DFT results

Calculations on N on O's site in amorphous In-Ga-Zn oxide (In:Ga:Zn = 2:1:2) (at an O site originally bonded to Ga at 1.80 Å, Zn at 1.96 Å, In at 2.10 Å) with DFT-HSE06 (remark: a learned potential made the glass; not checked against measurements, and a related check on crystals missed; one site in one model) yield a reaction energy of filling the O vacancy (negative if favourable) (from ½N2, charge 0 when empty and -1 when filled, Fermi level at the conduction band minimum) of 0.89 eV and a reaction energy of filling the O vacancy (negative if favourable) (from ½N2, charge +2 when empty and -1 when filled, Fermi level at the conduction band minimum) of 0.42 eV.
With optB88-vdW//rev-vdW-DF2, we obtain for *CH3OH → *CH3O + *H on Mo(110) predosed with fluorine to 7.1 atoms nm⁻² (in-plane cell area 1.12 nm²) (remark: not checked against measurements) a reaction energy (each species adsorbed separately) of -1.07 eV.
Calculations on SiI on Si-terminated tetragonal MoSi2(112) at an initial Si adatom coverage of 7.3 × 10¹⁴ cm⁻² (in-plane cell area 1.24 nm²) with rev-vdW-DF2 (remark: the surface itself rearranges; the layer rearranges into a lower form than its reference; an adsorbed state may be short-lived; the search may have missed a lower arrangement of the layer) yield a net Bader charge on the adsorbate of -0.01 e, a work function change on adsorption of 0.40 eV and a highest harmonic wavenumber of the adsorbate of 295 cm-1.
Calculations on the reaction Rh(cod)(Cp)* → Rh(cod)* + (Cp)* on Rh(111) (cod: 1,5-cyclooctadiene) with rev-vdW-DF2 (remark: this method puts whole depositions too far uphill) yield a reaction energy (each species adsorbed separately) of -2.05 eV.